Computed values

YRu3B2 in P6/mmm, cell and coordinates from the r²SCAN meta-GGA; PBEsol + Boltzmann transport with a constant mean free path (remark: the same calculation in r2SCAN missed its lab check); apparent charge-carrier density from the modulus of the mean Hall constant at 295 K 20.2 ×10²² cm⁻³; ratio of Hall mobility to mean free path (in nm) at 295 K 0.272 cm²/Vs
LaRhIn2 in Cmcm, r2SCAN-relaxed structure, a < c < b; HSE06 + Boltzmann transport with a constant mean free path (remark: the same calculation in r2SCAN missed its lab check); apparent charge-carrier density from the modulus of the mean Hall constant at 295 K 4.24 ×10²² cm⁻³; ratio of Hall mobility to mean free path (in nm) at 295 K 0.720 cm²/Vs
ScPt2Si in Cmcm, r2SCAN-relaxed structure, a < c < b; LAK + Boltzmann transport with a constant mean free path (remark: the same calculation in r2SCAN missed its lab check; so anisotropic that a polycrystal's value can lie far from the mean); apparent charge-carrier density from the modulus of the mean Hall constant at 295 K 10.1 ×10²² cm⁻³; ratio of Hall mobility to mean free path (in nm) at 295 K 0.277 cm²/Vs
Ca3Hg2 in P4/mbm, r2SCAN structure; HSE06 + Boltzmann transport with a constant mean free path (remark: the same calculation in r2SCAN missed its lab check); apparent charge-carrier density from the modulus of the mean Hall constant at 295 K 9.05 ×10²² cm⁻³; ratio of Hall mobility to mean free path (in nm) at 295 K 0.441 cm²/Vs